Computed values

AgPSe [Pnma], (100) surface
functional: the study of adsorption in HSE06 (starting from r2SCAN's structures)
H adsorption energy (HSE06): 0.73 eV

triclinic Cu2C3Se3 (110) [P-1]
functional: the study of adsorption in HSE06 (starting from r2SCAN's structures)
H adsorption energy (HSE06): 0.006 eV
ΔE_ads(CO) at the HSE06 level: -0.66 eV
HSE06-calculated ΔE_H* − ΔE_CO*: 0.66 eV

La3HgN [C2/m], (20-1) surface
functional: the study of adsorption in HSE06 (starting from r2SCAN's structures)
H adsorption energy (HSE06): -0.90 eV

cubic Rh3Ir intermetallic [Pm-3m], (111) slab
functional: the study of adsorption in HSE06 (starting from r2SCAN's structures)
H adsorption energy (HSE06): -0.727 eV

SrCu2Si2 [I4/mmm], (103) surface
functional: the study of adsorption in HSE06 (starting from r2SCAN's structures)
H adsorption energy (HSE06): -0.55 eV
ΔE_ads(CO) at the HSE06 level: -0.81 eV
HSE06-calculated ΔE_H* − ΔE_CO*: 0.26 eV

orthorhombic Ag6AuSn intermetallic [Pmm2], (100) slab
functional: the study of adsorption in HSE06 (starting from r2SCAN+rVV10's structures)
H adsorption energy (HSE06): 0.15 eV

tetragonal barium scandium bismuth oxide (BaSc2Bi2O) [P4/mmm], (001) slab
functional: the study of adsorption in HSE06 (starting from r2SCAN's structures)
H adsorption energy (HSE06): 0.78 eV

tetragonal zirconium sulfide (ZrS) [P4/nmm], (001) slab
functional: the study of adsorption in HSE06 (starting from r2SCAN's structures)
H adsorption energy (HSE06): 0.18 eV

orthorhombic indium gallium nitride (InGa2N3) [Cmc21], (310) slab
functional: the study of adsorption in HSE06 (starting from r2SCAN's structures)
H adsorption energy (HSE06): -1.37 eV

trigonal PtAu2 intermetallic [P-3m1], (0001) slab
functional: the study of adsorption in HSE06 (starting from r2SCAN's structures)
H adsorption energy (HSE06): 0.08 eV
ΔE_ads(CO) at the HSE06 level: -0.32 eV
HSE06-calculated ΔE_H* − ΔE_CO*: 0.40 eV